Simulation summary

SnZnAl$_{2}$N$_{4}$ (Pm, monoclinic), in the Sc$_{2}$ZnSnN$_{4}$ lattice by r²SCAN => hole mass (harmonic mean over directions) 0.519 m_e
In$_{2}$AgLiSe$_{4}$ (I-4, tetragonal), +2% biaxial strain parallel to (100), zero out-of-plane strain by AM05 => hole mass (harmonic mean over directions) 0.346 m_e
SiI$_{3}$F (Pnma, orthorhombic), at 4.5 GPa by LDA (remark: doubtful) => hole mass (harmonic mean over directions) 0.832 m_e
CdBe2S3 (Cc) by GGA-PBEsol => hole mass (harmonic mean over directions) 0.574 m_e, median energy of the optical transitions 6.507 eV